{"compound": "CdTe (cadmium(II) telluride)", "space_group": "F-43m", "system": "(111)[11-2] shear loading, all other σ_ij = 0", "method": "r2SCAN", "length of the most stretched Cd–Te bond at 17.5% shear strain [Å]": 2.859, "length of the most stretched Cd–Te bond at 21% shear strain [Å]": 2.864, "length of the most stretched Cd–Te bond at 24.5% shear strain [Å]": 2.870, "length of the most stretched Cd–Te bond at 28% shear strain [Å]": 2.877, "length of the most stretched Cd–Te bond at 31.5% shear strain [Å]": 2.885, "length of the most stretched Cd–Te bond at 35% shear strain [Å]": 2.894}